Simulation summary

According to MS0, Ca3SeTe2 (P-3m1) has an enthalpy of formation of -1.88 eV atom⁻¹.

At the r²SCANh level, zincblende aluminum phosphide (-1.6% biaxial strain parallel to (111)) shows a calculated energy gap of 2.28 eV. In the lab, unstrained AlP (zincblende, F-43m) shows a band gap of 2.45 eV (298 K, indirect).

At the optB88-vdW level, Pt2NiGa (P4/mmm) shows a magnetization M of 0.16 μ_B/atom.

According to HSE06, Ru2MgGe2 (I4/mmm) has a N(E) within ~0.2 eV of EF of 0.124 states/eV per atom, a GH of 40.17 GPa, a Young's modulus (Voigt–Reuss–Hill average) of 110.3 GPa, an elastic modulus C11 of 206.2 GPa, an elastic modulus C12 of 132.9 GPa and an elastic modulus C13 of 104.0 GPa.

According to HSE06, MgGeSb2 (I-42d) (at a pressure of 1.5 GPa) has a V/N of 30.4 Å^3/atom.

According to HSE06, AlPtSr2 (R3m) has an elastic modulus C13 of 12.31 GPa, an elastic modulus C33 of 28.09 GPa, an elastic modulus C44 of 4.17 GPa, a Poisson's ratio from the Hill-averaged bulk and shear moduli of 0.387, an aggregate compressional wave velocity VP of 2.621 km s⁻¹ and a transverse elastic wave velocity in the polycrystal of 1.127 km s⁻¹.

At the r²SCAN+rVV10 level, VHfS2Se2 (C2/m) shows an enthalpy of formation of -1.30 eV atom⁻¹.

At the vdW-DF-cx level, YLaK2Te4 (P2/m) shows a V/N of 36.5 Å^3/atom.

According to PBEsol, LaCuS2 (R-3m) has an enthalpy of formation of -1.30 eV atom⁻¹.

According to r2SCAN, AuLi2H5 (I4mm) has a V/N of 9.5 Å^3/atom.

At the r²SCAN+rVV10 level, MoZrSe3Te (P3m1) (shear strain of +4.5% between the [1-100] and [0001] directions) shows a min. optical phonon freq. at Γ (imag. as negative) of 18.45 cm-1.

According to r²SCAN+D3(BJ)-ATM, AlSrSiO4F (C2/c) has an enthalpy of formation of -3.43 eV atom⁻¹.